hydroxylated α-cristobalite SiO2(101) (single silanols, 4.9 OH/nm²), band of the bend of CH bonded to two C and Hf (the 4th highest in wavenumber of 5 such; 2 modes per cell) at the reacting site after the step O-Hf(C5H5)(NMe2)(OH)* + H2O → O-Hf(C5H5)(OH)2* + HNMe2 (earlier: HfCp(NMe2)3 binds at O-H and loses NMe2 as HNMe2, then H2O replaces the grafted group's NMe2 with OH, releasing HNMe2), 1.6 nm² surface cell / DFT-PBEsol (remark: not checked against measurements; the product may have lower forms; rough, from few k-points) / per-cell infrared absorption intensity summed over x and y in the surface plane 1.2 km/mol